{"formula": "clean (0001)-oriented α-Al₂O₃ surface", "case": "O atom (bonded to N, and to Al of the surface) of intact adsorbed N2O, θ = 0.73 nm⁻²", "xc": "HSE06 ΔSCF on r2SCAN+rVV10 geometries", "remark": "not checked against measurements; less sure, as electrons probably drifted into a level that the hole pulls down", "EB(O 1s) − EB(O 1s, O bonded to N in N₂O gas) [eV]": 0.10}
{"formula": "hydroxylated monoclinic ZrO2(-111), with 4.5 bridging OH per nm²", "case": "O atom (bonded to H and C; donating an H bond to O) of intact adsorbed acetic acid, coverage 0.75 per nm²", "xc": "HSE06 ΔSCF on r2SCAN+rVV10 geometries", "remark": "not checked against measurements; at best metastable, as a reacted form is lower; a bond of the surface opens", "O 1s core-level shift with respect to the O atom bound to H and C in gaseous AcOH [eV]": -2.54}